According to ωB97X-D3(BJ), the transition state of the gas-phase protolysis MoO2I2 + (CH3)2NNH2 → MoO2(CH3N(CH3)NH)I + HI (singlet PES) has a length of the developing hydrogen–iodine bond of 2.11 angstrom and a Mayer bond index for the forming H-I bond of 0.49.